austenitic GaMnNi2 / PET-OMat-S (machine-learned potential) / average volume per atom 12.1 Å³/atom